Computed values

Ge on Si's site next to a vacancy of N in beta-Si3N4 (P63/m) (charge -2, spin 1/2, on the N site with 3 Si at a mean 1.74 Å, about Cs symmetry, nucleus: N with 3 Si at 1.71 to 1.75 Å, 4.63 Å from the atom with the most spin, mean of 2 alike) was studied in DFT-HSE06, where its p-projected spin magnetization within the atom's PAW sphere equals 0.002 electrons.

Ga_Co in CoSi(100) (Co/Si-terminated, site depth 3.0 Å) was studied in BEEF-vdW on rescaled rev-vdW-DF2 geometries (remark: the same calculation in rev-vdW-DF2 missed its lab check on pure metals; the clean slab may be magnetic; metastable, as a structure with a displaced host atom lies lower), where its ΔE for host + GaH3(g) → host with Ga replacing one Co + 3/2 H2(g) + Co(s, ferromagnetic) equals 0.77 eV.

a neutral Ni atom interacting with a neutral La atom in vacuum (lowest electronic state found, head-on collision, by centre-of-mass energy) was studied in scalar-relativistic CCSD(T) (remark: not checked against measurements; less sure, as one determinant describes the pair poorly), where its classical turning point at 100 eV equals 1.069 Å.

The reaction MoO2Cl2 → MoOCl2* + O* at a full inhibitor layer of butanethiol (bound by BuSH → C4H9* + S* + ½ H2; 2.7 per nm²) on clean tungsten (110) surface (1.48 nm² cell, gas at 10 Pa) was studied in transition-state theory on rev-vdW-DF2//r²SCAN+rVV10 (remark: not checked against measurements; from a constrained structure, not a true saddle; the adsorbed precursor is ionized, so this holds only at about one per cell; the inhibitors move aside, over an unknown barrier; with estimated vibrations), where its base-10 logarithm of the per-site net rate in s⁻¹ at 250 °C, assuming no competing reactions equals 4.2, its base-10 logarithm of the per-site net rate in s⁻¹ at 400 °C, assuming no competing reactions equals 4.2 and its base-10 logarithm of the per-site net rate in s⁻¹ at 550 °C, assuming no competing reactions equals 2.5.

Within RPBE, interstitial N at the coincidence interface of tetragonal WSi2(110) with N-terminated TiN(111) (one solute atom per 0.71 nm², matched at 4:9 surface cells, rotated by 0.2°, TiN strained by 1.2% and 0.4%) (remark: the same calculation in r2SCAN missed its lab check; an idealized interface, with no sites tried inside the TiN; the fracture surfaces are metastable) is found to have a Rice-Wang change in work of separation per solute atom, solute on the TiN fracture surface (negative if embrittling) of 0.32 eV.

The reaction H* + H* → H2(g) (recombinative desorption) at neighbouring atoms of two dimers in one row (Ge-H and Ge-H) on otherwise clean 2×1 surface of fully strained Ge0.875Sn0.125(001) on Ge, in-plane strain −1.9% (2.56 nm² cell) was studied in rev-vdW-DF2//r²SCAN+rVV10 (remark: r2SCAN+rVV10 missed its lab check on barriers; a state with two lone dangling bonds may have a lower, spin-polarized form; one random arrangement of the alloy), where its activation energy barrier (Ea) equals 1.08 eV and its reverse activation barrier measured from the adsorbed final state equals 0.46 eV.

Within r²SCAN+rVV10//rev-vdW-DF2, C2H2(a) → 2 CH(a) over the Hf/N-terminated HfN(100) facet (remark: the same calculation in rev-vdW-DF2 missed its lab check; the program warned about an electronic state) is found to have an ETS − EIS, with the adsorbed reactant as initial state of 2.61 eV and a transition-state level on the energy profile, with the gas-phase reactant as zero of 0.36 eV.

Within DFT-r2SCAN, a Ga atom (neighbours O at 1.82, 1.82 and 1.89 Å; nearest metal In at 2.81 Å; 1.9 Å from the defect) with the most spin in its sphere at an O vacancy holding one H (charge 0; as H on metal; the missing O was bonded to 2 In, 1 Ga and 1 Zn; nearest metals Zn at 1.9 Å, Ga at 1.9 Å, In at 2.0 Å, In at 2.4 Å and Zn at 3.2 Å) in amorphous phase of InGaZnO4 (3 K/ps quench) (remark: a learned potential made the glass; it may ionize in a larger cell; this form is never the stable one in HSE06) is found to have an atomic s spin population ρs in the PAW sphere of 0.065 electrons, a p-projected spin density integrated over the atomic PAW sphere of 0.090 electrons and a spin-up minus spin-down d occupation in the atom's PAW sphere of 0.015 electrons.

Within ωB97M-V//ωB97X-D3(BJ), the fragmentation of an isolated Mo(O2CH)2 molecule into Mo(O2CH)⁻ and O2CH upon electron attachment (remark: not checked against measurements; a ground state's spin is unsure) is found to have a thermodynamic energy threshold E_thr at 0 K of 4.52 eV.

Within rev-vdW-DF2, Ni(iPr-dad)2 adsorbed on Ni(111) (iPr-dad: 1,4-diisopropyl-1,4-diazabutadiene) is found to have a shortest N-Ni distance (adsorbate N, surface Ni) of 1.96 Å, a shortest C-Ni distance (adsorbate C, surface Ni) of 2.00 Å, a shortest H-Ni distance (adsorbate H, surface Ni) of 1.79 Å, a maximum C-C bond length within the adsorbate of 1.54 Å, a max. Ni-N bond length (adsorbate) of 2.08 Å and a max. C-N bond length (adsorbate) of 1.51 Å.

the aqueous cleavage of the Si-Si bond of Si(OH)3-SiH2BH3⁻ (a cluster model of boron-doped silicon) by F⁻ (3 further explicit waters, etchant at 1 mol/L, associative path) was studied in r²SCAN-D4/SMD//B3LYP-D4 (remark: this method missed its lab check; continuum solvation is poor at so high a charge), where its Δ‡G at 25 °C (greatest increase from the reactants or any preceding local minimum) equals 105.6 kJ/mol and its log10 of the Eyring rate constant per bond (s⁻¹) at 25 °C and 1 M etchant equals -5.7.

Within RPBE + transition-state theory with r²SCAN vibrations, calcium-on-silicon-site plus silicon monovacancy pair in rhombohedral calcium disilicide (CaSi2) (#166) (remark: the same calculation in r2SCAN missed its lab check on diffusion in compounds; a lower path may exist) is found to have a log10 D_defect (cm²/s) at 300 °C, in-plane (⊥ c) of -22.2.

The reaction [C6H7N]* + Ru(tmm)(CO)3 → [C6H7N]Ru(tmm)(CO)2* + CO (Ru(tmm)(CO)3 = tricarbonyl(trimethylenemethane)ruthenium) at a full inhibitor layer of aniline (bound by aniline → aniline*; 1.8 per nm²) on bare Pt(111) (1.67 nm² cell) was studied in r²SCAN+rVV10 (remark: a spectator ligand has slipped on or left its metal; an unconfirmed saddle), where its dTS(Ru–N), reacting atoms equals 2.40 Å and its dTS(Ru–C), reacting atoms equals 2.17 Å.

A Rh dopant on a Si site (Rh_{Si}) in 4H-silicon carbide (#186) (4H polytype, hexagonal (h) Si site, charge +1, no free-carrier scattering, 1e20 defects/cm³) was studied in HSE06 (partly with r²SCAN force constants) + T-matrix and Boltzmann transport (remark: the same calculation in r2SCAN missed its lab check on dopants that give free carriers; the defect's scattering is probably a little low; from a small supercell, whose images affect the defect strongly), where its average rate of phonon scattering by defects at 2 THz equals 0.85 ns⁻¹, its average rate of phonon scattering by defects at 3 THz equals 9.0 ns⁻¹, its average rate of phonon scattering by defects at 4 THz equals 170 ns⁻¹, its average rate of phonon scattering by defects at 6 THz equals 110 ns⁻¹, its average rate of phonon scattering by defects at 8 THz equals 64 ns⁻¹ and its average rate of phonon scattering by defects at 12 THz equals 82 ns⁻¹.

Within r²SCAN+rVV10 + spin-orbit coupling, Na_W in free-standing monolayer 2H-WS2 (remark: such values missed their lab check) is found to have a (-1/-2) level relative to the valence band maximum of 1.86 eV, a (-1/-2) level's depth below the conduction band minimum of -0.15 eV and an ε(-1/-2) vs. vacuum of -3.86 eV.

4H-SiC:Sn (P63mc, 1.56% of Si sites, [Sn] = 7.6×10²⁰ cm⁻³) (periodic array of neutral dopants, site beside 4 C (hexagonal), at the undoped r2SCAN lattice, site symmetry 3m, no spin-orbit coupling) was studied in DFT-r2SCAN (remark: the same calculation in HSE06 missed its lab check; another form is close in energy, and other methods may prefer it), where its theoretical doping-induced band gap change between the host-like band edges equals -0.003 eV.

LaNi2Al3 (Cmcm) (r2SCAN structure, axes c < b < a) was studied in r²SCAN + Boltzmann transport with a constant relaxation time (remark: this method missed its lab check on Hall coefficients for a constant mean free path; the mean Hall coefficient's sign depends on the scattering that is assumed), where its ordinary RH at 295 K (H ∥ a, low-field limit, negative if electron-like) equals 4.72 ×10⁻¹⁰ m³/C, its ordinary RH at 295 K (H ∥ b, low-field limit, negative if electron-like) equals 3.60 ×10⁻¹⁰ m³/C, its ordinary weak-field Hall coefficient at 295 K with the field along the c axis (negative for electron-like carriers) equals -5.21 ×10⁻¹⁰ m³/C and its orientationally averaged weak-field ordinary Hall coefficient at 295 K equals 1.04 ×10⁻¹⁰ m³/C.

Within r²SCAN+rVV10, HfCl4 adsorbed on a full inhibitor layer of (dimethylamino)trimethylsilane (bound by SiMe3(NMe2) + H* → SiC3H9* + C2H7N; 3.4 per nm²), less one molecule per cell, on a-TiO2 with a surface OH coverage of 4.1 per nm² (1.46 nm² cell) (remark: one patch of a glass that a learned potential made) is found to have a shortest chlorine–titanium distance, from the molecule to the surface of 2.62 Å, a shortest hafnium–oxygen distance, from the molecule to the surface of 2.09 Å, a vertical distance of the precursor's Hf above the undisturbed layer's highest heavy atom of -2.6 Å and a net charge of the adsorbed molecule by Bader charge analysis of -0.10 e.

an adlayer of BH on Cu(111) (0.9 nm² cell) was studied in RPBE//rev-vdW-DF2 (remark: at best metastable in rev-vdW-DF2), where its E_f per adsorbate at 17.7 nm⁻² (average, referenced to BH3(g) and H2(g)) equals -0.65 eV and its E_f per adsorbate at 22.2 nm⁻² (average, referenced to BH3(g) and H2(g)) equals -0.46 eV.

the gas-phase ion-pair formation e⁻ + Co(CO)(NO)(PF3) → Co(CO)(PF3)⁺ + NO⁻ + e⁻ was studied in ωB97M-V//ωB97X-D3(BJ) (remark: not checked against measurements; spin-contaminated), where its thermodynamic energy threshold E_thr at 0 K equals 8.15 eV.

Within ωB97M-V//ωB97X-D3(BJ), gas-phase OH elimination from MoO2Cl(OH)⁻ yielding MoO2Cl⁻ (remark: not checked against measurements; a ground state's spin is unsure) is found to have a ΔE of dissociation at 0 K of 4.16 eV.

Within scalar-relativistic MP2, a neutral Cd atom interacting with a neutral Bi atom in vacuum (lowest electronic state found, head-on collision, by centre-of-mass energy) (remark: not checked against measurements) is found to have a classical turning point at 300 eV of 1.035 Å.

anatase-type TiO2 with Ti-site co-doping by 1 Er and 1 Ta per 8 formula units (lowest arrangement found, stress-free, space group P1, the ideal anatase cell's axes a ≤ b) was studied in DFT-PBEsol (remark: not checked against measurements; includes local shifts around the defects), where its polar displacement parallel to a averaged over titanium sites equals 0.003 Å, its average polar displacement of Ti along b equals 0.016 Å and its avg. Ti polar shift ∥ c equals 0.051 Å.

Within r²SCAN+rVV10, an N atom (bonded to 2 C, and to Ir of the surface) of intact adsorbed pyridine on Ir(111) with one fcc-bound O atom per four top-layer Ir atoms (2×2 periodicity) (coverage 0.98 per nm²) (remark: at best metastable, as a reacted form is lower) is found to have a length of the N–C bond of 1.35 Å, a N–Ir(surf) bond length of 2.13 Å and a vertical distance above the highest heavy atom of the adsorbate-free surface of 1.0 Å.

the P21/c monoclinic phase of ZrO2 with Sn dopants occupying 12.5% of cation sites (stress-free, one quasi-random Zr28Sn4O64 cell) was studied in r²SCAN+rVV10, where its average Bader charge per Sn atom equals 2.60 e, its average Bader charge per Zr atom equals 2.68 e and its average Bader charge per O atom equals -1.34 e.

Within r²SCAN+rVV10, F-covered RuAl(110) at a coverage of 16.0 F atoms/nm², starting from the clean surface (1.00 nm² cell) (remark: a rebuilt layer, which a real surface needn't reach; r2SCAN+rVV10's magnetism here may be an artefact; this method missed its lab check on level shifts) is found to have a φ of 5.98 eV and a Δφ vs. the unmodified surface of 1.14 eV.

gaseous Ir(CO)(PMe3) (name: carbonyl(trimethylphosphine)iridium) was studied in binary-encounter-Bethe (BEB) theory on Hartree-Fock orbitals with an ωB97M-V threshold (remark: not checked against measurements; Hartree-Fock's electronic state may differ from DFT's), where its maximum total EI cross section equals 21.3 Å² and its electron energy at which the ionization cross section peaks equals 74 eV.

Within ωB97M-V//r²SCAN+rVV10, the reaction La* + 3 F* + HCl(g) → La vacancy + LaF2Cl(g) + HF(g) at a top La atom (originally bonded to 9 F) on (0001)-oriented LaF3 surface (1.33 nm² cell) (remark: r2SCAN+rVV10 missed its lab check on which materials etch) is found to have an overall energy of reaction per atom etched of 6.49 eV.

Within optB88-vdW//r²SCAN+rVV10, the reaction MoO2(acac)2 → MoO(acac)2* + O* (MoO2(acac)2 = bis(acetylacetonato)dioxomolybdenum) at a full inhibitor layer of bis(dimethylamino)dimethylsilane (bound by SiMe2(NMe2)2 → SiC6H17N2* + ½ H2; 2.0 per nm²) on clean molybdenum (110) surface (1.54 nm² cell) (remark: not checked against measurements; the inhibitors move aside, over an unknown barrier) is found to have a final-state energy with products adsorbed, relative to reactants at infinite separation of -1.12 eV.

An In atom (bonded to 6 O; 2.19 Å from the defect) at an O vacancy (charge +2; the missing O was bonded to 3 In; nearest metals In at 2.2 Å, In at 2.4 Å, In at 2.6 Å, In at 3.2 Å and Zn at 3.3 Å) in amorphous In-Zn oxide (In:Zn = 2:1) was studied in DFT-r2SCAN (remark: such values missed their lab check, which had only other elements; a learned potential made the glass), where its C_Q(¹¹⁵In) equals -152 MHz and its ηQ equals 0.66.

Within PBEsol (partly with r²SCAN force constants) + T-matrix and Boltzmann transport, a Mg dopant on a B site (Mg_{B}) in zinc-blende boron nitride (charge +1, 2 unpaired electrons, no free-carrier scattering, 1e20 defects/cm³) (remark: the same calculation in r2SCAN missed its lab check on dopants that give free carriers; the defect's scattering is probably a little low; leaves out scattering by the defect's spin or reorientation; rough, as its spin state depends on the k-points) is found to have a lattice thermal conductivity at 300 K with a boundary scattering length of 20 nm of 55.8 W/m·K, a lattice thermal conductivity at 300 K with a boundary scattering length of 100 nm of 131 W/m·K and a lattice thermal conductivity at 300 K with a boundary scattering length of 1000 nm of 228 W/m·K.

perovskite BaZrO3 ((001) film at +1% biaxial strain, space group Fmmm) was studied in DFT-PBEsol (remark: not checked against measurements; its symmetry isn't settled), where its energy of the strained cell relative to the stress-free cell equals 13.8 meV per formula unit and its average in-plane stress (tensile positive) equals 3.1 GPa.